According to DFT (r2SCAN), Li10 O10 Pb1 Si2 [C2/m] (remark: or more) has an electron effective mass in the heaviest direction of 50 m0 and a highest hole effective mass in any crystal direction of 50 m0.